* VBN2 in P-6m2: r²SCAN (remark: not the ground state; doubtful: it includes the strain energy of another functional's geometry) formation energy -0.03 eV per atom